Computed values

compound  symmetry  case  experiment  theory  result
intermetallic Ti2NbCo6Pt3  No. 6  Ni incorporated on the Pt sublattice (next to 8 Co, 2 Nb and 2 Ti), 1 in every 6 substituted  -  DFT (PBEsol)  N(E) within ~0.4 eV of EF 0.944 states/eV per atom; spin polarization near the Fermi level -3.06 %; total spin moment per cell 1.03 Bohr magnetons; maximum spin magnetic moment on a single atom 0.143 Bohr magnetons
intermetallic Fe7Ir  No. 139  -  -  vdW-DF-cx  N(E) within ~0.4 eV of EF 0.878 states/eV per atom; spin polarization near the Fermi level 17.12 %; maximum spin magnetic moment on a single atom 2.542 Bohr magnetons
Ti2Ni2Cu2InAl  P-4m2  neutral Cu-on-Ti antisite (14-fold site), 32-atom cell  -  r2SCAN+rVV10  N(E) within ~0.4 eV of EF 0.483 states/eV per atom
gadolinium cobalt boride (GdCo4B)  No. 191  -  -  DFT (r2SCAN)  N(E) within ~0.4 eV of EF 0.866 states/eV per atom; spin polarization near the Fermi level -56.83 %; maximum spin magnetic moment on a single atom 6.886 Bohr magnetons
intermetallic RhPt5  No. 123  -  -  hybrid DFT (HSE06)  N(E) within ~0.4 eV of EF 1.092 states/eV per atom
TaNbMoP3  Cm  neutral Mo vacancy, 36-atom cell  -  hybrid DFT (HSE06)  N(E) within ~0.4 eV of EF 0.257 states/eV per atom
intermetallic LaNi4Ga6  No. 187  -  -  DFT-LDA  N(E) within ~0.4 eV of EF 0.433 states/eV per atom
6R-TaSe2  No. 160  Sr incorporated on the Ta sublattice (site 1 of 2), 1 in every 8 substituted  -  HSE06+D3(BJ)  N(E) within ~0.4 eV of EF 0.332 states/eV per atom
luzonite Cu3AsS4  -  Te incorporated on the Cu sublattice (site 1 of 2), 1 in every 12 substituted  -  TASK  N(E) within ~0.4 eV of EF 0.341 states/eV per atom
intermetallic LaCu2Zn2  No. 139  Pt incorporated on the Cu sublattice, 1 in every 10 substituted  -  HISS  N(E) within ~0.4 eV of EF 0.485 states/eV per atom
intermetallic Fe5Sn3  No. 65  -  Fe5Sn3 (B8_2, P63/mmc): ordered moment = 2.1 μB (for Fe, 77 K)  DFT (r2SCAN)  N(E) within ~0.4 eV of EF 0.684 states/eV per atom; spin polarization near the Fermi level -60.59 %; maximum spin magnetic moment on a single atom 2.912 Bohr magnetons
intermetallic ScCoSn4  No. 69  Zn incorporated on the Co sublattice, 1 in every 4 substituted  -  DFT (r2SCAN)  N(E) within ~0.4 eV of EF 0.550 states/eV per atom